At the BEEF-vdW level, C2 N1 Nb1 Ti2 (space group I4mm) shows a density of states within about 0.4 eV of the Fermi level of 0.347 states/eV per atom.
At the HSE level, Bi2 La3 Te1 (010) (space group Immm) (thickness t = 9.8 Å) (remark: doubtful) shows a density of states within about 0.2 eV of the Fermi level of 0.253 states/eV per atom.